First-principles data

With r2SCAN meta-GGA, we obtain for ordered Cs0.4Na0.6Br (C2/m) an electron effective mass m* of 0.37 m0.
Calculations on BiAlO3 (C2/m) with DFT (PBEsol) yield a median energy of optical excitations of 6.128 eV.
Calculations on ordered Hf0.5Zr0.5O2 (P-4m2) ((001) in-plane biaxial strain of +2.4%, no out-of-plane cell relaxation) with HSE06@PBE yield a calculated band-gap energy of 5.89 eV.
Calculations on C27H22N2O (P-1) (at 2 GPa) with rVV10 yield a distance from carbon to the furthest atom in its first coordination sphere of 1.525 Å and a relative volume change of -9.300 %.
With r2SCAN meta-GGA, we obtain for Ni2Au3CuSn6 (P-31m) (P-31m order with 67% unlike pairs) a lattice constant a of 7.194 Å, a c of 5.319 Å, a density of 10.34 g/cm3 and an average nearest-neighbour interatomic distance of 2.644 Å.
With SevenNet-l3i5 (machine-learned potential), we obtain for Ru3IrNiAl5 (P4mm) a B0 of 201 GPa.
With r2SCAN meta-GGA, we obtain for Zn2RhV5 (P-4m2) an E_form of -0.16 eV per atom.
With vdW-DF-C09, we obtain for HfBa2GeO6 (P4/mmm) a mean atomic volume of 13.2 Å3/atom.
Calculations on C4H6I2N2Zn (Cmcm) (8 GPa) with r²SCAN+D3(BJ) (remark: doubtful) yield a hole effective mass (harmonic mean over directions) of 0.609 m0.
Calculations on Ga2Mn2Si (P-3m1) with PET-OMat-S (machine-learned potential) yield a softest optical mode frequency at q = 0 (negative if unstable) of 25.33 cm^-1.
With TASK, we obtain for NaCl-type SnTe (uniaxially strained by -2.4% along [001], zero transverse strain) a calculated band-gap energy of 0.29 eV. In experiments on unstrained SnTe (Fm-3m), the band gap is 0.18 eV.
Calculations on MgB4 (Pnma) (+2.4% biaxial strain in the (001) plane) with MS-PBEl (remark: doubtful: the gap is so narrow that the bands may be inverted) yield an electron effective mass m* of 0.45 m0.
Calculations on Hf3Ba4O10 (I4/mmm) with MACE-MPA-0 (machine-learned potential) (remark: without LO-TO splitting) yield a top zone-centre optical mode of 702 cm^-1.
Calculations on rhodochrosite (MnCO3) (uniaxially strained by +1% along [0001]) with MACE-MPA-0 (machine-learned potential) yield an E_strained − E_unstrained of 0.342 meV per atom and a σ (uniaxial, tension positive) of 0.991 GPa.
With HSE06@PBE, we obtain for ordered BiSbSe0.5Te2.5 (Cm) (+1.5% shear, axes [100] and [010]) a calculated band-gap energy of 0.58 eV.
With r²SCAN+D3(BJ), we obtain for Pt2SnS2Se4 (P3m1) (uniaxially strained by +1.5% along [0001]) a mean lateral strain ε_lat of -0.156 %.
With PBEsol+DMFT, we obtain for PdO2F (C2221) (-1.5% (010) biaxial strain) a largest persistent d-electron local moment in the paramagnet of 0.700 Bohr magnetons and a largest equal-time local magnetic moment of any d shell of 1.273 Bohr magnetons.
Calculations on PtTiSi (Pnma) with DFT (PBEsol) yield a B0 of 206 GPa.
Calculations on C22H2F10O2Se3 (P-1) with HSE06+D3(BJ) (remark: doubtful: the cell isn't fully relaxed) yield a B0 of 8 GPa.
With r2SCAN meta-GGA, we obtain for CuTlSe (P63/mmc) a mean atomic volume of 23.9 Å3/atom.
Calculations on Mn4PdFe4 (I4/mmm) with SevenNet-l3i5 (machine-learned potential) yield a softest optical mode frequency at q = 0 (negative if unstable) of 106.9 cm^-1.
With r²SCAN+rVV10, we obtain for H2Ca2O3 (P-3m1) (-0.8% uniaxial strain along [11-20]) a mean lateral strain ε_lat of 0.171 %.
Calculations on Rb2O (Fm-3m) (using the K2O cell parameters) with DFT (PBEsol) yield a shear modulus (VRH average) of 17.48 GPa, a VRH-averaged elastic modulus E of 47.58 GPa, an elastic constant C11 of 106.8 GPa, an elastic constant C12 of 32.12 GPa and an elastic constant C44 of 9.93 GPa.
Calculations on SnPdGd (P-62m) (using the GdPdAl cell parameters) with MVS yield an electronic density of states near the Fermi level (within about 0.2 eV) of 0.305 states/eV per atom, a spin polarization near EF of 14.90 % and a max. atomic spin moment ms of 6.856 Bohr magnetons.